Simulation summary

1. Ti2Co intermetallic, thin film exposing the (001) face, about 10 Å thick ({100} on the underlying cubic axes), with Zr for the outermost Ti: PBEsol+SOC magnetic moment 0.54 Bohr magnetons per atom
2. HfPt2Se3Te3 (Cm), sheet, 2 layers: r2SCAN+D3(BJ) energy of cleavage 0.41 J/m^2
3. delafossite ScAgO2 (R-3m, no. 166), (11-20)-oriented surface, 9.6 Å film: MGGAC E_vac − E_VBM 5.06 eV
4. monoclinic Cd1 P1 Sb1 (C2, no. 5), Sn dopant on a Sb site (Sn_Sb), 1 in 8: DFT (PBEsol) theoretical energy of the lowest unoccupied state relative to the highest occupied state 0.000 eV
5. WC-type niobium(III) nitride (P-6m2, no. 187), Re dopant on a Nb site (Re_Nb), 1 in 18: DFT (r2SCAN) cell length a 2.947 angstrom, cell length c 2.870 angstrom, average distance from the dopant site to its 6 nearest neighbors 2.193 angstrom, volumetric strain based on volume per atom -0.624 %
6. Mg4RhNi (I422), (100) surface, 6.2 Å film: r2SCAN+rVV10 theoretical energy band gap 0.00 eV
7. Sr2TiRuO6 (Fm-3m): DFT (r2SCAN) bulk modulus B 193 GPa
8. triclinic Cu4 Hg2 S1 Si2 Te7 (P1, no. 1): PET-MAD-S 1.6+D3(BJ) (machine-learned potential) G_H 19.93 GPa, VRH-averaged elastic modulus E 53.14 GPa, ω_max(Γ) of the simulation cell 455.1 cm-1, excess enthalpy over a mechanical mixture of Pmn21 Cu2HgSiS4 and Pmn21 Cu2HgSiTe4 14.58 meV/atom, Poisson's ratio (Voigt–Reuss–Hill average) 0.333, longitudinal acoustic velocity (polycrystalline average) 3.524 km s⁻¹
9. rhombohedral Co3PdNi intermetallic (R3m, no. 160), (11-20)-oriented surface, 6.4 Å film: DFT (PBEsol) specific surface energy 2.35 J/m^2
10. orthorhombic Mg2LaPd intermetallic (Cmcm, no. 63): hybrid DFT (HSE06) enthalpy of formation -0.63 eV per atom
11. rhombohedral RhCo2Al4 intermetallic (R-3m, no. 166), (10-11)-oriented surface, 10.4 Å film: DFT (r2SCAN) D(E) averaged from about 0.2 eV below to about 0.2 eV above E_F 0.498 states/eV per atom, spin polarization around the Fermi energy -24.02 %, highest spin moment of any atom 1.425 μB
12. inverse spinel magnesium indate (Imma, no. 74), Cd dopant on an In site (Cd_In) (6-fold site), 1 in 8: OFR2 (remark: doubtful: it includes the strain energy of another functional's geometry) substitutional energy 3.01 eV
13. monoclinic Ni4CuAuAl10 intermetallic (C2, no. 5): EAM (force field) transverse elastic wave velocity in the polycrystal 2.645 km s⁻¹, Debye temperature Θ_D from the average sound velocity 356.9 K
14. ZnSnSbBi (R3m), (11-20) surface, 6.8 Å film: r2SCAN+SOC (remark: doubtful: it includes the strain energy of another functional's geometry) specific surface energy 0.42 J/m^2
15. orthorhombic Mo1 O6 Te1 Zn1 (P2_12_12, no. 18), vanadium dopant on a Mo site, 1 in 4: r2SCAN+D3(BJ) net spin magnetic moment per cell 1 μB, highest spin moment of any atom 0.213 μB
16. tetragonal calcium ruthenium copper silicide (CaRuCuSi2) (I-4m2, no. 119): N12 D(E) averaged from about 0.2 eV below to about 0.2 eV above E_F 0.556 states/eV per atom
17. Co4Al5Si (C2/m), (010) surface, 7.9 Å film: DFT (r2SCAN) D(E) averaged from about 0.2 eV below to about 0.2 eV above E_F 0.663 states/eV per atom
18. tetragonal manganese platinum palladium arsenide (MnPt4PdAs) (P4/mmm, no. 123), neutral antisite Pt on the Pd sublattice (Pt_Pd), 28-atom cell, from the pure elements: PET-OMat-S (machine-learned potential) energy of formation -0.02 eV
19. tetragonal RuZn3 intermetallic (I4/mmm, no. 139), (100)-oriented surface, 7.4 Å film: DFT-LDA D(E) averaged from about 0.2 eV below to about 0.2 eV above E_F 0.610 states/eV per atom
20. face-centered cubic palladium, (311)-oriented surface, 3.5 Å film: hybrid DFT (HSE06) (remark: doubtful: it includes the strain energy of another functional's geometry) specific surface energy 1.51 J/m^2 [expt.: Pd (fcc, Fm-3m): mean surface energy = 2.1 J/m²]
21. orthorhombic W7Ag intermetallic (Cmmm, no. 65), (010)-oriented surface, 8.9 Å film: DFT (PBEsol) work function Φ 4.79 eV
22. MgAgZn (P-6m2): r2SCAN+D4 D(E) averaged from about 0.4 eV below to about 0.4 eV above E_F 0.254 states/eV per atom
23. Pt3 S2 Se6 V1, P dopant on a S site (P_S) (next to 3 Pt) in a sheet, 1 in 6: SevenNet-l3i5 (machine-learned potential) substitutional energy -0.07 eV
24. magnesium zinc tin oxide (MgZnSn6O8), ultrathin sheet: DFT-LDA (remark: doubtful) E_vac − E_VBM 3.72 eV
25. orthorhombic Ba4 Se1 Te3 (Cmmm, no. 65): PBEsol+D3(BJ) enthalpy of formation -1.83 eV per atom
26. PdCoNiSn4 (P1): N12 D(E) averaged from about 0.4 eV below to about 0.4 eV above E_F 0.536 states/eV per atom
27. monoclinic lead manganese iodide (PbMn2I6) (C2/m, no. 12): HSE06+D3 volume per atom 38.4 Å^3/atom
28. KNa2YBr5Cl (P1): DFT (PBEsol) excess enthalpy over a mechanical mixture of R3 KNa2YCl6 and R3 KNa2YBr6 -1.371 meV/atom
29. monoclinic Ge1 N2 Sr1 (P2_1/c, no. 14), (001)-oriented surface, 7.9 Å film: PET-MAD-S 1.6 (machine-learned potential) specific surface energy 1.29 J/m^2
30. monoclinic Pb2 S3 Se3 Sn4 (P2/m, no. 10): PET-OMat-S (machine-learned potential) bulk modulus B 49 GPa
31. triclinic Bi3 S2 Sb3 Se4 Te3 (P1, no. 1): DFT (r2SCAN) (remark: doubtful: it includes the strain energy of another functional's geometry) excess enthalpy over a mechanical mixture of P-1 Bi6Se4S2Te3 and P-1 Sb6Se4S2Te3 -1.888 meV/atom
32. tetragonal AZTS (I-42m, no. 121): N12 theoretical largest eigenvalue gap in the neighborhood of the Fermi level 0.529 eV, theoretical energy of the lowest unoccupied state relative to the highest occupied state 0.529 eV